Computed values

r²SCAN ΔSCF on r²SCAN+rVV10 geometries run on amorphous SiO2 with 4.1 OH groups/nm², C atom (in a molecule with no bond to the surface; bonded to O and 2 C) of intact adsorbed acetone, surface coverage 0.69 nm⁻² (remark: its lab check passed, but had no case like this; one small patch, and a learned potential made the glass; the surface is metastable, as it has a lower form; at best metastable, as a reacted form is lower; less sure, as electrons probably drifted into a level that the hole pulls down) finished: core-level C 1s binding energy (from the vacuum level of the adsorbate-free surface, calibrated to one measured line) = 294.24 eV
PBEsol ΔSCF on r²SCAN+rVV10 geometries run on Ru(0001) slab with an ordered (2×2) overlayer of O adatoms in threefold hcp positions (¼ monolayer), C atom (bonded to 3 H, and to Ru of the surface) of intact adsorbed AlMe3, surface coverage 0.99 nm⁻² (remark: its lab check passed, but had no case like this; partly dissociated, with a bond stretched by over 18%; at best metastable, as a reacted form is lower) finished: core-level C 1s binding energy (from the Fermi level, calibrated to one measured line) = 283.81 eV
HSE06 ΔSCF on r²SCAN+rVV10 geometries run on bare (100)-oriented silicon surface with asymmetric dimers in a primitive (2×2) pattern, C atom (in C2F3O2; bonded to 2 O and C, and to Si of the surface) of reacted CF3COOH (split into C2F3O2 (on Si) and H (on Si)), surface coverage 0.85 nm⁻² (remark: other products may be lower) finished: core-level C 1s binding energy (from the vacuum level of the adsorbate-free surface, calibrated to one measured line) = 292.18 eV
PBEsol ΔSCF on r²SCAN+rVV10 geometries run on pristine Mo(110), C atom (in C8H13Pt; bonded to 3 H and Pt, and to 2 Mo of the surface) of the adsorbed product of the step Pt(MeCp)Me3 → Pt(MeCp)Me2* + Me*, surface coverage 0.89 nm⁻² (remark: its lab check passed, but had no case like this; the product may have lower forms) finished: core-level C 1s binding energy (from the Fermi level, calibrated to one measured line) = 284.01 eV
r²SCAN ΔSCF on r²SCAN+rVV10 geometries run on hydroxylated m-HfO2(001) slab with 7.6 bridge-bonded OH per nm² of surface, C atom (in C3H9Si; bonded to 3 H and Si; one of 3 alike) of reacted SiMe3Cl (split into C3H9Si (on O) and Cl (on Hf)), surface coverage 0.95 nm⁻² (remark: its lab check passed, but had no case like this; other products may be lower) finished: core-level C 1s binding energy (from the vacuum level of the adsorbate-free surface, calibrated to one measured line) = 288.86 eV
PBEsol ΔSCF on r²SCAN+rVV10 geometries run on (0001)-oriented α-Al2O3 with its surface hydroxylated to 15.3 bridging OH per nm², C atom (in a molecule with no bond to the surface; bonded to 3 H and C; one of 2 alike) of intact adsorbed iPrOH, surface coverage 0.73 nm⁻² finished: core-level C 1s binding energy (from the vacuum level of the adsorbate-free surface, calibrated to one measured line) = 289.59 eV
r²SCAN ΔSCF on r²SCAN+rVV10 geometries run on bare a-InGaZnO4, C atom (bonded to 3 H and Si; one of 3 alike) of intact adsorbed SiMe3Cl, surface coverage 0.86 nm⁻² (remark: its lab check passed, but had no case like this; one small patch, and a learned potential made the glass; at best metastable, as a reacted form is lower) finished: core-level C 1s binding energy (from the vacuum level of the adsorbate-free surface, calibrated to one measured line) = 290.20 eV
r²SCAN ΔSCF on r²SCAN+rVV10 geometries run on pristine W(110), C atom (bonded to O and Mo, and to 3 W of the surface; one of 3 alike) of intact adsorbed Mo(CO)6, surface coverage 0.88 nm⁻² (remark: its lab check passed, but had no case like this; at best metastable, as a reacted form is lower) finished: core-level C 1s binding energy (from the Fermi level, calibrated to one measured line) = 284.50 eV
RPBE ΔSCF on r²SCAN+rVV10 geometries run on clean RuAl(110) slab, C atom (bonded to O and Co, and to 2 Ru and Al of the surface; one of 2 alike) of intact adsorbed CoCp(CO)2, surface coverage 1.00 nm⁻² (remark: its lab check passed, but had no case like this) finished: core-level C 1s binding energy (from the Fermi level, calibrated to one measured line) = 285.36 eV
PBEsol ΔSCF on r²SCAN+rVV10 geometries run on bare CoSi2(111), ending in a Si-Co-Si trilayer, C atom (in CH3Al; bonded to 3 H and Al) of reacted AlHMe2 (split into CH3Al (on Co and Si), H (on Co and Si) and CH3 (on Si)), coverage 0.91 per nm² (remark: its lab check passed, but had no case like this; other products may be lower) finished: core-level C 1s binding energy (from the Fermi level, calibrated to one measured line) = 283.23 eV
HSE06 ΔSCF on r²SCAN+rVV10 geometries run on clean GaN(10-10) slab, C atom (in C5H7O2; bonded to 3 H and C; one of 2 alike) of reacted acetylacetone (enol) (split into C5H7O2 (on Ga) and H (on N)), surface coverage 1.01 nm⁻² (remark: its lab check passed, but had no case like this; other products may be lower) finished: core-level C 1s binding energy (from the vacuum level of the adsorbate-free surface, calibrated to one measured line) = 290.05 eV
RPBE ΔSCF on r²SCAN+rVV10 geometries run on bare (001) surface of C54-TiSi2, C atom (bonded to 2 H and C, and to Si and Ti of the surface; one of 2 alike) of intact adsorbed C2H4, surface coverage 0.64 nm⁻² (remark: its lab check passed, but had no case like this; the thin slab distorts; the surface is metastable, as it has a lower form) finished: core-level C 1s binding energy (from the Fermi level, calibrated to one measured line) = 284.44 eV
r²SCAN ΔSCF on r²SCAN+rVV10 geometries run on pristine Ir(111), C atom (bonded to N and 2 C, and to Ir of the surface; one of 2 alike) of intact adsorbed benzotriazole, surface coverage 0.98 nm⁻² (remark: its lab check passed, but had no case like this) finished: core-level C 1s binding energy (from the Fermi level, calibrated to one measured line) = 285.29 eV
r²SCAN ΔSCF on r²SCAN+rVV10 geometries run on β-Si3N4(0001) (6.0 NH2/nm², 6.0 NH/nm²), C atom (in C9H17N2Zr; bonded to H, 2 C and Zr; one of 5 alike) of the adsorbed product of the step N-H* + ZrCp(NMe2)3 → N-Zr(C5H5)(NMe2)2* + HNMe2, surface coverage 0.67 nm⁻² (remark: its lab check passed, but had no case like this; the product may have lower forms) finished: core-level C 1s binding energy (from the vacuum level of the adsorbate-free surface, calibrated to one measured line) = 288.95 eV
PBEsol ΔSCF on r²SCAN+rVV10 geometries run on gaseous trifluoroacetylacetone (enol) (Htfac), C atom (bonded to O and 2 C; C-O 1.24 Å, C-C 1.41 to 1.54 Å), molecule in vacuo finished: core-level C 1s binding energy (from the vacuum level, calibrated to one measured line) = 293.58 eV, core-level C 1s binding-energy shift (relative to C bonded to 4 H in gaseous CH4) = 2.74 eV
r²SCAN ΔSCF on r²SCAN+rVV10 geometries run on gaseous bis(1-dimethylamino-2-methyl-2-propoxo)tin (Sn(dmamp)2), C atom (bonded to 2 H, N and C; one of 2 alike), molecule in vacuo finished: core-level C 1s binding energy (from the vacuum level, calibrated to one measured line) = 290.70 eV, core-level C 1s binding-energy shift (relative to C bonded to 4 H in gaseous CH4) = -0.14 eV, initial-state part of the C 1s shift (relative to C bonded to 4 H in gaseous CH4) = 1.15 eV, final-state (screening) part of the C 1s shift (relative to C bonded to 4 H in gaseous CH4) = -1.29 eV